{"formula": "MgCo2AsP", "sg": "Cm, No. 8", "xc": "DFT-r2SCAN", "formation energy [eV per atom]": -0.38}
{"formula": "PbCu2O2", "sg": "I4_1/amd, No. 141", "xc": "MACE-MPA-0 (machine-learned potential)", "formation energy [eV per atom]": -0.76}
{"formula": "PdNi6Sn4", "sg": "P3m1, No. 156", "xc": "RPA@r2SCAN", "remark": "doubtful: it includes the strain energy of another functional's geometry", "formation energy [eV per atom]": -0.19}
{"formula": "CaLa2MnO6", "sg": "R-3", "xc": "r2SCAN+rVV10", "formation energy [eV per atom]": -3.25}
{"formula": "Cu4Cd3PbBi4", "sg": "P-43m", "xc": "DFT-HSE06", "remark": "doubtful: it includes the strain energy of another functional's geometry", "formation energy [eV per atom]": 0.04}
{"formula": "RhTeBr", "sg": "P3m1, No. 156", "xc": "PET-OMat-S (machine-learned potential)", "remark": "doubtful: it includes the strain energy of another functional's geometry", "formation energy [eV per atom]": -0.50}
{"formula": "Ni3Se4", "sg": "R-3m, No. 166", "xc": "vdW-DF2", "formation energy [eV per atom]": -0.20}
{"formula": "In2GaAs3", "sg": "I4/mmm, No. 139", "xc": "DFT-PBEsol", "formation energy [eV per atom]": -0.03}
{"formula": "Y3Ru2Al", "sg": "P4/mmm, No. 123", "xc": "DFT-r2SCAN", "formation energy [eV per atom]": -0.41}
{"formula": "PtTeSe", "sg": "P-3m1, No. 164", "xc": "DFT-HSE06", "remark": "doubtful: it includes the strain energy of another functional's geometry", "formation energy [eV per atom]": -0.45}
{"formula": "Te2Se", "sg": "P63mc", "case": "started as P63mc", "xc": "r2SCAN+D3(BJ)", "formation energy [eV per atom]": 0.04}
{"formula": "SrPtZnAs2", "sg": "I-4m2, No. 119", "xc": "DFT-PBEsol", "formation energy [eV per atom]": -0.61}